Calculated properties

Q: What does HSE give for a Hf atom (bonded to 5 O at 1.91 to 2.38 Å; 1.3 Å into the amorphous HfO2 from the interface) in a stack of atomistic model 2 of the all-amorphous HfO2-on-SiO2 stack (remark: one small model of the interface)?
A: The IAO partial charge on Hf in the ground state is 1.62 e.